{"formula": "TlAuGeTe3", "sg": "P4/mcc", "xc": "r2SCAN", "B_0 [GPa]": 18}
{"formula": "wurtzite MgS", "case": "temperature: 300, grain: 20", "xc": "Boltzmann equation in PET-MAD, on a structure that the potential relaxed and DFT didn't", "κ_l,avg (grain size 20 nm, 300 K, MLIP-BTE) [W/(m K)]": 9.85}
{"formula": "Tc3Ni intermetallic", "sg": "I4/mmm", "xc": "r2SCAN", "B_0 [GPa]": 303}
{"formula": "HfZrAl5Si (hafnium zirconium aluminum silicide)", "sg": "Pmma", "case": "(112) facet", "xc": "r2SCAN", "surface energy σ [J m⁻²]": 1.49}